Computed values

Hf2ZrS6 (#148), two-dimensional crystal, 2-layer-thick film
functional: DFT (LDA)
average electron effective mass: 0.42 m_0

ZrSiC2 (P63mc), (10-10) surface, 5.7 Å film
functional: DFT-PBEsol
surface energy: 1.4 J/m^2

TaGeSi (P3212), (0001) surface, 8.9 Å film
functional: PET-MAD-S 1.6 (machine-learned potential)
surface energy: 2.0 J/m^2

Al5P4As (#160), (11-20) slab, 3.9 Å thick layer
functional: DFT (LDA)
conduction band minimum below the vacuum level: 3.9 eV

alpha-ZnP2 (P43212), (001) surface, 9.2 Å film
functional: DFT-PBEsol
surface energy: 0.6 J/m^2

Hf2CoCu (P4/mmm), neutral Cu vacancy, 32-atom cell
functional: DFT-PBEsol
N(E) within ~0.4 eV of EF: 0.893 states/eV per atom

InScS3 (P63/mmc), neutral Sc vacancy, 30-atom cell, from the pure elements
functional: DFT-PBE
remark: doubtful
E_f: 7.4 eV

BiSbTe3 (#8)
functional: PBE+D3
remark: doubtful: it includes the strain energy of another functional's geometry
formation energy from the elements: -0.2 eV per atom